According to r²SCAN ΔSCF, a nearest-neighbor Lu$_\text{Hf}$–Nb$_\text{Hf}$ pair in monoclinic HfO$_{2}$ in P2$_{1}$/c (charge 0, atom: Lu with 7 O at 2.13 to 2.31 Å, part of the defect) (remark: such values missed their lab check, which had only other elements) has a Lu 4d core-level shift with respect to Lu_Hf in the -1 charge state of 0.33 eV, a Lu 4d BE shift due to initial-state effects, relative to the Lu-on-Hf defect at q = -1 of 0.35 eV and a final-state component of the Lu 4d CLS (vs. Lu_Hf with q = -1) of -0.02 eV.